Computed values

r2SCAN+D4 run on PtSeS [P3m1, #156] finished: κ_lat along the highest-conductivity axis (T = 300 K, r2SCAN+rVV10) = 85.8 W/(m K)
DFT-r2SCAN run on Ti₃Ta₂C₄ [C2/m, #12] finished: average volume per atom = 11.6 Å^3/atom
DFT-r2SCAN run on BeGeN₂ (2 1 0) [Pna2₁, #33] finished: γ_surf = 2.29 J/m^2
TASK run on Al₂GeSe [I4̄2d, #122] finished: theoretical smallest vertical gap minus fundamental gap at the TASK level = 0.23 eV
Meep, on r2SCAN run on ordered Hf₂Cd₀.₅Zn₀.₅ [Cmmm, #65] finished: wire-grid polarizer extinction ratio at 248 nm = 28.9 dB, 248 nm transmittance as a wire-grid polarizer = 45 %
Boltzmann equation in PET-MAD, on a structure that the potential relaxed and DFT didn't run on Al2CS [P-3m1], temperature: 300 finished: mean phonon thermal conductivity κ_ph at room temperature from the Peierls-Boltzmann equation with a learned interatomic potential = 71.22 W/(m K), isotopically pure mean κ_L at room temperature (MLIP, BTE) = 72.19 W/(m K), average phonon linewidth as a percentage of frequency at room temperature from a BTE calculation with a machine learning potential (MLP) = 0.55 %, proportion of lattice thermal conductivity due to interband phonon tunnelling at room temperature (Boltzmann transport, machine-learned interatomic potential) = 0.13 %, MLIP-BTE ratio of four-phonon to total scattering for heat-conducting modes at room temperature = 3.1 %, cutoff MFP giving half of the total lattice thermal conductivity at room temperature by the BTE with a machine-learned force field = 290.2 nm
r2SCANh run on BaSrZr₂O₆ [P4/mmm, #123] finished: net magnetization = 0.00 μB/atom
DFT-r2SCAN run on Zr₄Zn₂O [C2/m, #12] finished: ratio of the two largest principal plasma energies (smaller/larger) = 0.58, solar absorption efficiency of a flat surface = 46 %, daylight transmittance at a film thickness of 10 nm = 25 %, Q_LSP (−ε′/ε″) at 633 nm = 0.00, R(633 nm) = 52 %, reflectance difference between polarizations at 633 nm = 3 points